First-principles data

Hf5Ge3N (space group P63/mcm) (no spin) was studied in r²SCAN, where its density equals 12.44 g/cm³, its cohesive energy equals 6.42 eV/atom and its states at Fermi level equals 0.322 per eV per atom.

Nd5Ge3O (space group P63/mcm) was studied in r²SCAN, where its density equals 7.25 g/cm³ and its states at Fermi level equals 0.391 per eV per atom.

Within r²SCAN, Chevrel-phase LaMo6Se8 is found to have a density of 7.00 g/cm³, an energy above competing phases of -16 meV/atom, a cohesive energy of 4.76 eV/atom and a states at Fermi level of 0.51 per eV per atom.

LaPdCd (space group P-62m) was studied in r²SCAN, where its density equals 8.28 g/cm³, its energy above competing phases equals -2 meV/atom, its cohesive energy equals 3.76 eV/atom and its states at Fermi level equals 0.70 per eV per atom.

Ba8SrZn7As8F8 (space group I-4m2) was studied in r²SCANh, where its density equals 5.55 g/cm³ and its energy above competing phases equals 55 meV/atom.

When CaS (Fm-3m) is measured, the cohesive energy is 228 kcal/mol (298 K). When CaS (cubic, Fm-3m) is measured, the density is 2.59 g/cm³ (298 K). Within r²SCAN, zinc-blende CaS is found to have a density of 1.93 g/cm³, an energy above competing phases of 319 meV/atom and a cohesive energy of 4.66 eV/atom.

Within r²SCAN+rVV10, Hf4MoN4 (space group I4/m) is found to have a density of 13.06 g/cm³, an energy above competing phases of 152 meV/atom, a cohesive energy of 7.42 eV/atom and a states at Fermi level of 0.14 per eV per atom.

Sc2SnS (space group R-3m) was studied in r²SCAN+rVV10, where its density equals 4.86 g/cm³, its energy above competing phases equals 79 meV/atom, its cohesive energy equals 5.13 eV/atom and its states at Fermi level equals 0.59 per eV per atom.

Sr2TcO4 (space group I4/mmm) was studied in r²SCAN+rVV10, where its density equals 5.79 g/cm³, its energy above competing phases equals -18 meV/atom and its cohesive energy equals 5.81 eV/atom.

KTl2BS3 (space group P21/m) was studied in r²SCAN+rVV10, where its density equals 5.33 g/cm³, its energy above competing phases equals 5 meV/atom and its cohesive energy equals 3.78 eV/atom.

Bi3W2SbO12 (space group P1) was studied in r²SCAN+U, where its density equals 8.70 g/cm³ and its energy above competing phases equals 9 meV/atom.

Within r²SCAN+rVV10, CsIn2Br3 (space group Pmc21) is found to have a density of 4.61 g/cm³, an energy above competing phases of 46 meV/atom and a cohesive energy of 2.90 eV/atom.

Within r²SCAN+U+rVV10, ZrGeO3 (space group R-3) is found to have a density of 4.52 g/cm³ and an energy above competing phases of 288 meV/atom.

Within r²SCAN+rVV10, Cu2CdGeTe2S2 (space group C2) is found to have a density of 5.57 g/cm³, an energy above competing phases of 39 meV/atom and a cohesive energy of 3.43 eV/atom.

Within r²SCAN+rVV10, SnP2Se6 (space group R3) is found to have a density of 4.63 g/cm³, an energy above competing phases of -47 meV/atom and a cohesive energy of 3.20 eV/atom.

Yb2Au3Sn2 (space group R-3m) was studied in r²SCAN+rVV10, where its density equals 12.75 g/cm³, its energy above competing phases equals -12 meV/atom, its cohesive energy equals 4.03 eV/atom and its states at Fermi level equals 0.60 per eV per atom.